DFT results

Crystal, Space group, System, Method, Result
Pb8Te, "I4/mmm, #139", "(001)-oriented surface, 5.0 Å thick film", PET-MAD-S 1.6 (machine-learned potential), E_surf 0.2 J m-2
ZrTeSe4, "C2/m, #12", "free-standing 2D crystal, 1-layer slab", rVV10, hole effective mass (harmonic mean over directions) 0.273 m_e